Computed values

formula & case & theory & remark & infrared band strength per cell for out-of-plane polarisation [km/mol] \\
\hline
β-Si3N4(0001) with 6.0 NH2 and 6.0 NH per nm² & band of the umbrella of CH3 bonded to O (2 modes per cell) at the reacting site after the step N-H* + Si(nPr)(OMe)3 → N-Si(nPr)(OMe)2* + MeOH, 1.5 nm² cell & r2SCAN+rVV10 & not checked against measurements; the product may have lower forms & 2.4 \\
alpha-cristobalite SiO2 (101) surface carrying 4.9 × 10¹⁴ single silanols/cm² & band of the bend of OH bonded to Si (mixed with the rock of CH3 bonded to C; the higher in wavenumber of 2 such; one mode per cell) at the reacting site after the step O-HfCl3* + tBuOH → O-HfCl2(OtBu)* + HCl (earlier: HfCl4 binds at O-H and loses Cl as HCl), A_cell = 1.6 nm² & r2SCAN+rVV10 & not checked against measurements; the product may have lower forms & 9.6 \\
clean (2 × 1) Si(001) surface & band of the Ge-Si stretch of SiH bonded to two Cl and Ge (one mode per cell) at the reacting site after the step SiH2Cl2(g) → SiHCl2* + H* (at neighbouring atoms of two dimers in one row (bare Ge and bare Ge)), A_cell = 2.4 nm² & rev-vdW-DF2 & not checked against measurements; the product may have lower forms & 0.1 \\